Calculations on the (010) surface of ZrGeO4 (Cmmm) (16.9 Å film) with HSE06@PBE yield a calculated minimum direct energy gap of 2.794 eV.

Calculations on Hf2TiS6 (#12) with rSCAN yield a calculated minimum direct energy gap of 0.787 eV.

Calculations on Ag2ZnSnO4 (#12) with PBE yield a calculated minimum direct energy gap of 0.528 eV.

Calculations on the (001) facet of galena (PbS) (14.8 Å thin film) with HSE06 yield a calculated minimum direct energy gap of 1.247 eV. Experiment gives bulk PbS (rocksalt, Fm-3m) a smallest direct gap of 0.41 eV (300 K, direct).